Formula & Case & Method & Remark & Initial-state O 1s core-level shift (CLS) from the mean O binding energy in the defect-free film [eV] & O 1s binding energy shift in the initial-state approximation, relative to the same atom without the defect [eV] \\
\hline
amorphous InGaZnO4 (cooled at 270 K/ps) & O atom (bonded to 1 In and 3 Zn; 2.95 Å from the defect) at an O vacancy holding one H (charge -1; as H on metal; the missing O was bonded to 1 In, 1 Ga and 2 Zn; nearest metals Ga at 1.9 Å, In at 2.2 Å, Zn at 2.2 Å, Zn at 2.7 Å and Zn at 3.6 Å) & r2SCAN & not checked against measurements; a learned potential made the glass; it may ionize in a larger cell; metals trap two of the electrons, and in HSE06 such forms are almost never as stable as charge +1; without the cell's charged background, about 0.2 eV higher per unit of positive charge; with the core hole its sign may differ & 0.32 & 0.24 \\